Formula & Case & Functional & Total spin population on the atoms of the first reactant \\
\hline
the reactant complex of the gas-phase oxidative addition WCp2 + SiH2Cl2 → W(SiH2Cl)Cp2Cl & triplet & ωB97X-D3(BJ) & 1.78 \\